At the r²SCAN+U level, triclinic MgMn$_{5}$Ti(PO$_{4}$)$_{6}$ (P1) shows a ΔH$_{f}$ of -2.5 eV per atom.
At the r²SCAN+rVV10 level, orthorhombic lanthanum chromium telluride (LaCrTe$_{3}$) (Pnma) shows a ΔH$_{f}$ of -1.2 eV per atom.
According to r2SCAN, orthorhombic intermetallic MgPtCuAu (Pmmm) has a ΔH$_{f}$ of -0.5 eV per atom.
At the r2SCAN level, orthorhombic Cu$_{3}$TeS$_{4}$ (Pmn2$_{1}$) shows a ΔH$_{f}$ of -0.1 eV per atom.
According to r2SCAN, tetragonal intermetallic LaMgSn (I4/mmm) has a ΔH$_{f}$ of -0.7 eV per atom.
According to r2SCAN, tetragonal calcium cobalt silver phosphide (CaCoAgP) (P4/nmm) has a ΔH$_{f}$ of -0.6 eV per atom.
At the r2SCAN level, BaMg2Ag2In2 (R-3m) shows a ΔH$_{f}$ of -0.3 eV per atom.
At the r²SCAN+rVV10 level, rhombohedral Bi1 I6 K2 Rb1 (R3) shows a ΔH$_{f}$ of -1.2 eV per atom.